DFT results

Compound & Symmetry & Case & Method & Minimum O-Ti distance [Å] & Minimum O-Ru distance [Å] & Distance between the O atom and the closest Ti site of the perfect lattice [Å] & O jump distance [Å] \\
\hline
RuTi & #221 & diffusion of interstitial oxygen, highest saddle point along the three-dimensional migration path, O adjacent to 2 Ti and 3 Ru & DFT-r2SCAN & 1.84 & 2.02 & 1.58 & 2.17 \\